First-principles data

With r2SCAN+U, we obtain for BiMnIrO6 in P42nm, tetragonal an averaged Bi self-IFC of 303 N/m, an averaged Mn self-IFC of 211 N/m, an averaged Ir self-IFC of 605 N/m and an averaged O self-IFC of 176 N/m.
With r2SCAN+rVV10, we obtain for C14H24Cl12MnN8Nb6 in Fm-3m, cubic an averaged Mn self-IFC of 102 N/m, an averaged Nb self-IFC of 335 N/m, an averaged C self-IFC of 792 N/m, an averaged N self-IFC of 687 N/m, an averaged H self-IFC of 234 N/m and an averaged Cl self-IFC of 108 N/m.
Calculations on Na3Al(HPO4)(PO4)(OH) in C2/m, monoclinic with r²SCAN yield an averaged Na self-IFC of 64 N/m, an averaged Al self-IFC of 318 N/m, an averaged H self-IFC of 249 N/m, an averaged P self-IFC of 1049 N/m and an averaged O self-IFC of 376 N/m.
Calculations on MnZr2TaO8 in C2/m, monoclinic with r2SCAN+U yield an averaged Mn self-IFC of 255 N/m, an averaged Zr self-IFC of 324 N/m, an averaged Ta self-IFC of 431 N/m and an averaged O self-IFC of 205 N/m.